| crystal | symmetry | case | functional | calculated min. direct gap [eV] |
|---|---|---|---|---|
| Mg3Ga2O6 | R3m | on the lattice of Mg3In2O6 | DFT (r2SCAN) | 2.303 |
| Mg2CdZnTe4 | Cm | -0.5% uniaxial strain along [001] | TPSSh | 2.211 |
| orthorhombic Bi₃NbO₇ | #20 | +2.4% biaxial strain in the (010) plane | hybrid DFT (HSE06) | 3.194 |
| orthorhombic As₂BGa | #26 | - | hybrid DFT (HSE06) | 1.121 |